Computed values

Within CCSD(T)//ωB97X-D3(BJ), Ni(CO)2(NH3) → Ni(CO)(NH3) + CO (gas phase) (remark: not checked against measurements) is found to have a ΔE_diss(0 K) of 1.11 eV.